Simulation summary

Compound & Case & Method & Remark & Phonon thermal conductivity at 300 K with defect-induced force-constant changes but no mass difference [W/(m·K)] \\
\hline
4H-silicon carbide & Na substitutional on C, 4H polytype, hexagonal (h) C site, charge +3, Na relaxed off the site, like an interstitial beside a vacancy, no free-carrier scattering, 1e20 defects/cm³, averaged over directions & r2SCAN + T-matrix and Boltzmann transport & this method missed its lab check on dopants that give free carriers; the defect's scattering is probably a little low & 140 \\